Calculated properties

[MACE-MPA-0 (machine-learned potential)] ordered W₀.₅Mo₀.₅Si₂(1 0 0) slab [C2/m], 11.7 Å thick: surface energy σ = 2.24 J m-2
[DFT-r2SCAN] hcp Pd [P63/mmc], (10-10) surface, 4.8 Å film: surface energy σ = 1.48 J m-2; vs measured: Pd (fcc, Fm-3m): mean surface energy = 2.1 J/m²
[DFT (LDA)] Li₂AgPd(1 1 0) slab [Fm3̄m], 4.2 Å thick: surface energy σ = 0.94 J m-2
[PET-OMat-S (machine-learned potential)] ordered Hg₀.₂₅Zn₀.₇₅S(0 1 0) slab [Cm], 7.9 Å thick: surface energy σ = 0.26 J m-2
[WC] TiSi [Cmmm], (010) surface, 16.4 Å film (remark: doubtful: it includes the strain energy of another functional's geometry): surface energy σ = 1.36 J m-2
[rSCAN] NbP [I41md], (110) surface, 7.0 Å film (remark: doubtful: it includes the strain energy of another functional's geometry): surface energy σ = 2.28 J m-2
[DFT-r2SCAN] VMoN2 [P-3m1], (10-10) surface, 9.6 Å film: surface energy σ = 2.26 J m-2
[MACE-MPA-0 (machine-learned potential)] AgCrS2 [R3m], (11-20) surface, 7.1 Å film: surface energy σ = 0.48 J m-2
[DFT-PBEsol] ordered GaAs₀.₂₅Sb₀.₇₅(0 1 0) slab [Cm], 4.3 Å thick: surface energy σ = 0.47 J m-2
[DFT-r2SCAN] Al5P2As3 [I-4m2], (100) surface, 4.0 Å film: surface energy σ = 0.74 J m-2
[DFT-PBE] Ni₃IrGe₂Si₂(1 0 0) slab [I4mm], 9.3 Å thick: surface energy σ = 0.93 J m-2
[SevenNet-0 (machine-learned potential)] Y₂BiO₂(1 0 0) slab [I4/mmm], 7.8 Å thick: surface energy σ = 0.73 J m-2
[DFT-PBE] NiFe(101̄0) slab [R3̄m], 5.0 Å thick (remark: doubtful: it includes the strain energy of another functional's geometry): surface energy σ = 2.62 J m-2
[DFT-PBEsol] Nb₅V₂(1 0 0) slab [C2/m], 9.3 Å thick: surface energy σ = 2.45 J m-2
[PET-OMat-S (machine-learned potential)] Zn4S3Te [P3m1], (11-20) surface, 7.8 Å film: surface energy σ = 0.21 J m-2
[DFT-PBE] titanium nitride(1 1 0) slab, 9.0 Å thick: surface energy σ = 2.59 J m-2